Calculated properties

Calculations on TaMo₂WN₄ (Amm2, No. 38) with RPA@r²SCAN yield an alloy formation enthalpy from the P6̄m2 parent compounds Mo₃WN₄ and Ta₃WN₄ of -10.08 meV atom⁻¹.